Computed values

Cd2PPb2Sb3 (#5) by DFT-r2SCAN → enthalpy of formation 0.0 eV/atom